DFT results

Crystal & Symmetry & Case & Theory & Remark & Result \\
\hline
Mg$_{4}$Ir$_{7}$As$_{6}$ & Im$\bar{3}$m & cell and coordinates from the r²SCAN meta-GGA & PBEsol + Boltzmann transport with a constant mean free path & the same calculation in r2SCAN missed its lab check & ordinary R$_{H}$ at 295 K (low-field limit, negative if electron-like) 0.968 ×10⁻¹⁰ m³/C \\
La$_{2}$Pd$_{2}$Pb & P4/mbm & cell and coordinates from the r²SCAN meta-GGA & r2SCAN with spin–orbit coupling + Boltzmann transport with a constant mean free path & the same calculation in r2SCAN missed its lab check; the mean Hall coefficient's sign depends on the scattering that is assumed & weak-field ordinary Hall coefficient at 295 K with the magnetic field along the a axis 1.04 ×10⁻¹⁰ m³/C; ordinary weak-field Hall coefficient at 295 K with the field along the c axis (negative for electron-like carriers) -1.23 ×10⁻¹⁰ m³/C; ordinary R$_{H}$ at 295 K (low-field limit, directional average, negative if electron-like) 0.282 ×10⁻¹⁰ m³/C \\
YPtAl & Pnma & r2SCAN structure, axes b < a < c & r2SCAN + Boltzmann transport with a constant mean free path & this method missed its lab check; the mean Hall coefficient's sign depends on the scattering that is assumed; the bands' parts of the mean Hall coefficient nearly cancel, so unequal scattering could change even its sign & weak-field ordinary Hall coefficient at 295 K with the magnetic field along the a axis -0.951 ×10⁻¹⁰ m³/C; 295 K ordinary Hall coeff. (low field, B along b, − for electrons, + for holes) -4.46 ×10⁻¹⁰ m³/C; ordinary weak-field Hall coefficient at 295 K with the field along the c axis (negative for electron-like carriers) 2.45 ×10⁻¹⁰ m³/C; ordinary R$_{H}$ at 295 K (low-field limit, directional average, negative if electron-like) -0.987 ×10⁻¹⁰ m³/C \\
AuTlSb & Pna2$_{1}$ & DFT-r2SCAN optimised structure, c$_{0}$ < a$_{0}$ < b$_{0}$ & HSE06 + Boltzmann transport with a constant mean free path & the same calculation in r2SCAN missed its lab check; without dispersion, so weakly bound layers or chains may lie too far apart; so anisotropic that a polycrystal's value can lie far from the mean & weak-field ordinary Hall coefficient at 295 K with the magnetic field along the a axis 26.8 ×10⁻¹⁰ m³/C; 295 K ordinary Hall coeff. (low field, B along b, − for electrons, + for holes) 19.1 ×10⁻¹⁰ m³/C; ordinary weak-field Hall coefficient at 295 K with the field along the c axis (negative for electron-like carriers) 11.8 ×10⁻¹⁰ m³/C; ordinary R$_{H}$ at 295 K (low-field limit, directional average, negative if electron-like) 19.2 ×10⁻¹⁰ m³/C \\
ZrCuSi & Pnma & geometry optimized at the r²SCAN level, axis convention b < a < c & HSE06 + Boltzmann transport with a constant relaxation time & the same calculation in r2SCAN missed its lab check on Hall coefficients for a constant mean free path & weak-field ordinary Hall coefficient at 295 K with the magnetic field along the a axis 4.32 ×10⁻¹⁰ m³/C; 295 K ordinary Hall coeff. (low field, B along b, − for electrons, + for holes) 4.50 ×10⁻¹⁰ m³/C; ordinary weak-field Hall coefficient at 295 K with the field along the c axis (negative for electron-like carriers) 3.11 ×10⁻¹⁰ m³/C; ordinary R$_{H}$ at 295 K (low-field limit, directional average, negative if electron-like) 3.98 ×10⁻¹⁰ m³/C \\
La$_{4}$As$_{3}$ & I$\bar{4}$3d & cell and coordinates from the r²SCAN meta-GGA & PBEsol + Boltzmann transport with a constant relaxation time & the same calculation in r2SCAN missed its lab check on Hall coefficients for a constant mean free path; without dispersion, so weakly bound layers or chains may lie too far apart; the mean Hall coefficient's sign depends on the scattering that is assumed & ordinary R$_{H}$ at 295 K (low-field limit, negative if electron-like) 2.11 ×10⁻¹⁰ m³/C \\
ScRu$_{2}$ & P6$_{3}$/mmc & cell and coordinates from the r²SCAN meta-GGA & PBEsol + Boltzmann transport with a constant relaxation time & the same calculation in r2SCAN missed its lab check on Hall coefficients for a constant mean free path; a component's sign depends on the scattering that is assumed; so anisotropic that a polycrystal's value can lie far from the mean & weak-field ordinary Hall coefficient at 295 K with the magnetic field along the a axis 2.29 ×10⁻¹⁰ m³/C; ordinary weak-field Hall coefficient at 295 K with the field along the c axis (negative for electron-like carriers) 2.62 ×10⁻¹⁰ m³/C; ordinary R$_{H}$ at 295 K (low-field limit, directional average, negative if electron-like) 2.40 ×10⁻¹⁰ m³/C \\
Ca3Pb & Pm-3m & r2SCAN structure & r2SCAN with spin–orbit coupling + Boltzmann transport with a constant mean free path & the same calculation in r2SCAN missed its lab check; its Fermi surface is small, so slight doping could change this greatly; it has a gap, or nearly one, in some functional, so may be no metal; the lattice has imaginary phonons at 295 K in one or more functionals & ordinary R$_{H}$ at 295 K (low-field limit, negative if electron-like) -15.2 ×10⁻¹⁰ m³/C \\
C14 Laves phase LuRe$_{2}$ & - & cell and coordinates from the r²SCAN meta-GGA & r2SCAN + Boltzmann transport with a constant relaxation time & this method missed its lab check on Hall coefficients for a constant mean free path; the mean Hall coefficient's sign depends on the scattering that is assumed & weak-field ordinary Hall coefficient at 295 K with the magnetic field along the a axis 0.064 ×10⁻¹⁰ m³/C; ordinary weak-field Hall coefficient at 295 K with the field along the c axis (negative for electron-like carriers) 6.26 ×10⁻¹⁰ m³/C; ordinary R$_{H}$ at 295 K (low-field limit, directional average, negative if electron-like) 2.13 ×10⁻¹⁰ m³/C \\
Ca3Al2Ge2 & Immm & r2SCAN structure, axes a < b < c & LAK + Boltzmann transport with a constant relaxation time & the same calculation in r2SCAN missed its lab check on Hall coefficients for a constant mean free path; a component's sign depends on the scattering that is assumed; so anisotropic that a polycrystal's value can lie far from the mean & weak-field ordinary Hall coefficient at 295 K with the magnetic field along the a axis 3.65 ×10⁻¹⁰ m³/C; 295 K ordinary Hall coeff. (low field, B along b, − for electrons, + for holes) -0.155 ×10⁻¹⁰ m³/C; ordinary weak-field Hall coefficient at 295 K with the field along the c axis (negative for electron-like carriers) 4.67 ×10⁻¹⁰ m³/C; ordinary R$_{H}$ at 295 K (low-field limit, directional average, negative if electron-like) 2.72 ×10⁻¹⁰ m³/C \\
La$_{6}$Pd$_{13}$Zn$_{4}$ & Im$\bar{3}$m & cell and coordinates from the r²SCAN meta-GGA & r2SCAN with spin–orbit coupling + Boltzmann transport with a constant relaxation time & the same calculation in r2SCAN missed its lab check on Hall coefficients for a constant mean free path & ordinary R$_{H}$ at 295 K (low-field limit, negative if electron-like) 7.46 ×10⁻¹⁰ m³/C \\
HfCuSi & Pnma & r2SCAN structure, axes b < a < c & r2SCAN + Boltzmann transport with a constant relaxation time & this method missed its lab check on Hall coefficients for a constant mean free path & weak-field ordinary Hall coefficient at 295 K with the magnetic field along the a axis 3.49 ×10⁻¹⁰ m³/C; 295 K ordinary Hall coeff. (low field, B along b, − for electrons, + for holes) 3.66 ×10⁻¹⁰ m³/C; ordinary weak-field Hall coefficient at 295 K with the field along the c axis (negative for electron-like carriers) 2.72 ×10⁻¹⁰ m³/C; ordinary R$_{H}$ at 295 K (low-field limit, directional average, negative if electron-like) 3.29 ×10⁻¹⁰ m³/C \\
Zr$_{2}$Au & I4/mmm & cell and coordinates from the r²SCAN meta-GGA & HSE06 + Boltzmann transport with a constant relaxation time & the same calculation in r2SCAN missed its lab check on Hall coefficients for a constant mean free path; the lattice has imaginary phonons at 295 K in one or more functionals & weak-field ordinary Hall coefficient at 295 K with the magnetic field along the a axis 8.67 ×10⁻¹⁰ m³/C; ordinary weak-field Hall coefficient at 295 K with the field along the c axis (negative for electron-like carriers) 1.02 ×10⁻¹⁰ m³/C; ordinary R$_{H}$ at 295 K (low-field limit, directional average, negative if electron-like) 6.12 ×10⁻¹⁰ m³/C \\
K & Im-3m & r2SCAN structure & HSE06 + Boltzmann transport with a constant relaxation time & the same calculation in r2SCAN missed its lab check on Hall coefficients for a constant mean free path & ordinary R$_{H}$ at 295 K (low-field limit, negative if electron-like) -4.78 ×10⁻¹⁰ m³/C \\
L21 YPd$_{2}$In & - & cell and coordinates from the r²SCAN meta-GGA & HSE06 + Boltzmann transport with a constant mean free path & the same calculation in r2SCAN missed its lab check; the lattice has imaginary phonons at 295 K in one or more functionals; the mean Hall coefficient's sign depends on the scattering that is assumed & ordinary R$_{H}$ at 295 K (low-field limit, negative if electron-like) 0.871 ×10⁻¹⁰ m³/C \\
C15 TaCr$_{2}$ & - & cell and coordinates from the r²SCAN meta-GGA & HSE06 + Boltzmann transport with a constant mean free path & the same calculation in r2SCAN missed its lab check & ordinary R$_{H}$ at 295 K (low-field limit, negative if electron-like) 0.785 ×10⁻¹⁰ m³/C \\